Zr2N2Te [No. 194] ((0001) biaxial strain, ε = +1%) was studied in PBEsol, where its electronic DOS in a window of about ±0.2 eV centered on the Fermi energy equals 0.116 states/eV per atom, its strain energy per atom equals 2.981 meV/atom and its average in-plane stress (σxx + σyy)/2 (tensile > 0) equals 2.857 GPa.
Within r2SCAN+rVV10, Ni2Zr2Ca [No. 139] is found to have an electronic DOS in a window of about ±0.2 eV centered on the Fermi energy of 0.440 states/eV per atom.
Within HSE06, Au2YGe2 [No. 139] (at 9 gigapascals) is found to have an electronic DOS in a window of about ±0.2 eV centered on the Fermi energy of 0.165 states/eV per atom.
Within HSE06, Ge6SiC [R3m] (-1% uniaxial strain along [0001]) is found to have an electronic DOS in a window of about ±0.2 eV centered on the Fermi energy of 0.055 states/eV per atom, a strain energy per atom of 1.212 meV/atom and a σ (uniaxial, tension positive) of -1.972 GPa.